Crystal  System  Functional  d(Al_ads–Rh_surf), shortest [Å]  Nearest-neighbour distance from adsorbate Al to surface Al [Å]
atomic Al adsorbed on Al/Rh-terminated RhAl(110) precovered with 4.9 AlCl per nm²  1.01 nm² cell  rev-vdW-DF2  2.38  2.76